Computed values

[r²SCAN+rVV10] GaSi2Sb (space group #111): calculated band gap = 0.11 eV